Simulation summary

S₄Se₂Sn₂Ti [P3m1] was studied in r2SCAN+D3(BJ), where its formation enthalpy equals -0.82 eV per atom.